First-principles data

r2SCAN+rVV10 run on Li3 S4 V1 (P-43m, no. 215) finished: electron occupation of the 3d subshell per vanadium atom = 3.8, vanadium 3d band centre (filled states only, valence band top at zero) = -2.06 eV, electron occupation of the 3p subshell per sulfur atom = 4.8, sulfur 3p band centre (filled states only, valence band top at zero) = -1.53 eV
r2SCAN+rVV10 run on Bi1 Cs4 Na2 Sb1 (P-6m2, no. 187) finished: electron occupation of the 5p subshell per cesium atom = 6.0, cesium 5p band centre (filled states only, valence band top at zero) = -9.64 eV, electron occupation of the 6s subshell per bismuth atom = 1.8, bismuth 6s band centre (filled states only, valence band top at zero) = -8.89 eV, electron occupation of the 6p subshell per bismuth atom = 4.7, bismuth 6p band centre (filled states only, valence band top at zero) = -0.34 eV
r²SCAN run on Cd1 Ge2 O7 Ra2 (P-421m, no. 113) finished: electron occupation of the 4d subshell per cadmium atom = 10, cadmium 4d band centre (filled states only, valence band top at zero) = -5.88 eV, electron occupation of the 4s subshell per germanium atom = 0.5, germanium 4s band centre (filled states only, valence band top at zero) = -6.32 eV, electron occupation of the 4p subshell per germanium atom = 1.0, germanium 4p band centre (filled states only, valence band top at zero) = -3.25 eV
r²SCAN run on La8 Sb1 Sn5 (I-4, no. 82) finished: electron occupation of the 5d subshell per lanthanum atom = 2.0, centre of gravity of the occupied La 5d states with respect to the Fermi energy = -1.93 eV, electron occupation of the 4f subshell per lanthanum atom = 0.1, centre of gravity of the occupied La 4f states with respect to the Fermi energy = -1.34 eV, electron occupation of the 5s subshell per tin atom = 1.4, centre of gravity of the occupied Sn 5s states with respect to the Fermi energy = -6.98 eV
r2SCAN+rVV10 run on C14H18Cu2N2O14 (P-1) finished: electron occupation of the 2p subshell per nitrogen atom = 3.2, nitrogen 2p band centre (filled states only, valence band top at zero) = -5.63 eV, electron occupation of the 1s subshell per hydrogen atom = 0.5, hydrogen 1s band centre (filled states only, valence band top at zero) = -7.22 eV, electron occupation of the 3d subshell per copper atom = 9.2, copper 3d band centre (filled states only, valence band top at zero) = -2.08 eV
r²SCAN run on Ce1 Sn6 Th1 (P4/mmm, no. 123) finished: electron occupation of the 5f subshell per thorium atom = 0.7, centre of gravity of the occupied Th 5f states with respect to the Fermi energy = -1.10 eV, electron occupation of the 5s subshell per tin atom = 1.5, centre of gravity of the occupied Sn 5s states with respect to the Fermi energy = -7.12 eV, electron occupation of the 5p subshell per tin atom = 2.4, centre of gravity of the occupied Sn 5p states with respect to the Fermi energy = -2.93 eV
r²SCAN run on Al2 Cu5 Sc1 (P4/mmm, no. 123) finished: electron occupation of the 3d subshell per scandium atom = 2.1, centre of gravity of the occupied Sc 3d states with respect to the Fermi energy = -2.42 eV, electron occupation of the 3d subshell per copper atom = 9.7, centre of gravity of the occupied Cu 3d states with respect to the Fermi energy = -3.47 eV, electron occupation of the 3p subshell per aluminum atom = 2.9, centre of gravity of the occupied Al 3p states with respect to the Fermi energy = -3.36 eV
r2SCAN+rVV10 run on Co3 Pd1 Se8 (C2/m, no. 12) finished: electron occupation of the 3d subshell per cobalt atom = 7.7, centre of gravity of the occupied Co 3d states with respect to the Fermi energy = -1.64 eV, electron occupation of the 4d subshell per palladium atom = 8.7, centre of gravity of the occupied Pd 4d states with respect to the Fermi energy = -3.88 eV, electron occupation of the 4p subshell per selenium atom = 4.3, centre of gravity of the occupied Se 4p states with respect to the Fermi energy = -3.38 eV